formula  system  functional  remark  result
F-adsorbed Al(111) (θ = 14.5 F/nm², initially adsorbate-free surface)  lateral cell area of 0.83 nm²  r2SCAN+rVV10  a rebuilt layer, which a real surface needn't reach  mean q$_{Bader}$(Al) before modification, lifted surface Al bonded to 5 added F atoms 0.01 e; mean Bader charge after the modification, lifted surface Al bonded to 5 F of the added atoms 2.63 e; ⟨d_Al–Al⟩ of intact back bonds prior to surface modification (lifted surface Al bearing 5 added F) 2.820 Å; avg. d(Al–Al) of intact backbonds after modification (lifted surface Al bound to 5 added F) 2.805 Å
F-covered AlN(10-10) at a coverage of 2.2 F atoms/nm², starting from the clean surface  lateral cell area of 0.93 nm²  r2SCAN+rVV10  -  Q$_{Bader}$ (mean, before modification) of surface Al that ends up bonded to 1 added F 2.43 e; q_Al from Bader analysis, averaged over surface Al with 1 bonded added F, after modification 2.54 e; avg. Al-N back bond length, surface before modification, intact bonds, surface Al with 1 added F 1.810 Å; mean bond distance from surface Al carrying 1 added F to its back-bonded N neighbors, intact bonds, after modification 1.879 Å
initially bare bixbyite Y2O3(111), after adsorbing 0.5 HCl per nm²  1.94 nm² cell  r2SCAN+rVV10  -  Q$_{Bader}$ (mean, before modification) of surface O that ends up bonded to 1 added H -1.44 e; q_O from Bader analysis, averaged over surface O with 1 bonded added H, after modification -1.36 e; avg. O-Y back bond length, surface before modification, intact bonds, surface O with 1 added H 2.198 Å; mean bond distance from surface O carrying 1 added H to its back-bonded Y neighbors, intact bonds, after modification 2.403 Å
restructured bare (001) surface of monoclinic HfO$_2$ following uptake of 17.1 HF per nm²  lateral cell area of 1.05 nm²  r2SCAN+rVV10  a rebuilt layer, which a real surface needn't reach  mean q$_{Bader}$(Hf) before modification, lifted surface Hf bonded to 6 added F atoms 2.63 e; mean Bader charge after the modification, lifted surface Hf bonded to 6 F of the added atoms 2.90 e; average length of the intact Hf–O back bonds before surface modification (lifted surface Hf bonded to 6 added F) 1.920 Å; mean d(Hf–O) of intact back bonds after modification (lifted surface Hf bearing 6 added F) 2.161 Å
a rearranged form of amorphous SiO2 with OH, after adsorbing 1.4 HCl per nm²  1.45 nm² cell  r2SCAN+rVV10  a rebuilt layer, which a real surface needn't reach; one patch of a glass that a learned potential made  Q$_{Bader}$ (mean, before modification) of surface O that ends up bonded to 1 added H -1.68 e; q_O from Bader analysis, averaged over surface O with 1 bonded added H, after modification -1.45 e; avg. O-Si back bond length, surface before modification, intact bonds, surface O with 1 added H 1.626 Å; mean bond distance from surface O carrying 1 added H to its back-bonded Si neighbors, intact bonds, after modification 1.638 Å
HCl/a-Al$_2$O$_3$ (coverage 5.4 nm⁻², clean starting surface)  lateral cell area of 1.11 nm²  r2SCAN+rVV10  a rebuilt layer, which a real surface needn't reach; one patch of a glass that a learned potential made  Q$_{Bader}$ (mean, before modification) of surface O that ends up bonded to 1 added H -1.70 e; q_O from Bader analysis, averaged over surface O with 1 bonded added H, after modification -1.51 e; avg. O-Al back bond length, surface before modification, intact bonds, surface O with 1 added H 1.710 Å; mean bond distance from surface O carrying 1 added H to its back-bonded Al neighbors, intact bonds, after modification 1.866 Å
O-substituted TiN(100) (8.4 N per nm² replaced, starting from the bare surface)  lateral cell area of 0.71 nm²  r2SCAN+rVV10  -  Q$_{Bader}$ (mean, before modification) of surface Ti that ends up bonded to 3 added O 1.84 e; q_Ti from Bader analysis, averaged over surface Ti with 3 bonded added O, after modification 1.69 e; avg. Ti-N back bond length, surface before modification, intact bonds, surface Ti with 3 added O 2.054 Å; mean bond distance from surface Ti carrying 3 added O to its back-bonded N neighbors, intact bonds, after modification 2.006 Å
OH-covered am-InGaZnO$_4$ in a rearranged geometry, with 5.2 × 10¹⁴ OH/cm² replaced by Cl  lateral cell area of 1.16 nm²  r2SCAN+rVV10  a rebuilt layer, which a real surface needn't reach; one patch of a glass that a learned potential made  Q$_{Bader}$ (mean, before modification) of surface In that ends up bonded to 2 added Cl 1.98 e; q_In from Bader analysis, averaged over surface In with 2 bonded added Cl, after modification 1.89 e; avg. In-O back bond length, surface before modification, intact bonds, surface In with 2 added Cl 2.204 Å; mean bond distance from surface In carrying 2 added Cl to its back-bonded O neighbors, intact bonds, after modification 2.122 Å
initially bare rutile TiO2(110), after adsorbing 5.2 HCl per nm²  1.15 nm² cell  r2SCAN+rVV10  a rebuilt layer, which a real surface needn't reach; sensitive to the slab's thickness  Q$_{Bader}$ (mean, before modification) of surface O that ends up bonded to 1 added H -1.04 e; q_O from Bader analysis, averaged over surface O with 1 bonded added H, after modification -1.22 e; avg. O-Ti back bond length, surface before modification, intact bonds, surface O with 1 added H 1.818 Å; mean bond distance from surface O carrying 1 added H to its back-bonded Ti neighbors, intact bonds, after modification 1.977 Å
F-adsorbed W(110) (θ = 28.3 F/nm², initially adsorbate-free surface)  lateral cell area of 0.85 nm²  r2SCAN+rVV10  a rebuilt layer, which a real surface needn't reach  Q$_{Bader}$ (mean, before modification) of surface W that ends up bonded to 3 added F -0.07 e; q_W from Bader analysis, averaged over surface W with 3 bonded added F, after modification 0.81 e; average initial length of the W–W back bonds left unbroken by the modification, for surface W atoms that bond to 3 added F 2.715 Å; ⟨d(W–W)⟩ of the intact back bonds after modification for surface W bonded to 3 of the added F atoms 2.732 Å
F-adsorbed NiSi(010) (10.6 atoms/nm² on the bare surface, Pnma setting with b shortest)  lateral cell area of 1.13 nm²  r2SCAN+rVV10  a rebuilt layer, which a real surface needn't reach; the starting surface has a lower form  Q$_{Bader}$ (mean, before modification) of surface Si that ends up bonded to 1 added F 0.29 e; q_Si from Bader analysis, averaged over surface Si with 1 bonded added F, after modification 1.30 e; pre-modification mean length of intact back-bonds to Ni and Si at surface Si sites that receive 1 added F 2.372 Å; average intact back-bond distance to Ni and Si on the modified surface, for surface Si coordinated by 1 added F 2.311 Å
HF/In$_2$O$_3$(111) (bixbyite phase, coverage 5.1 nm⁻², clean starting surface)  lateral cell area of 1.78 nm²  r2SCAN+rVV10  a rebuilt layer, which a real surface needn't reach  Q$_{Bader}$ (mean, before modification) of surface O that ends up bonded to 1 added H -1.24 e; q_O from Bader analysis, averaged over surface O with 1 bonded added H, after modification -1.26 e; avg. O-In back bond length, surface before modification, intact bonds, surface O with 1 added H 2.133 Å; mean bond distance from surface O carrying 1 added H to its back-bonded In neighbors, intact bonds, after modification 2.265 Å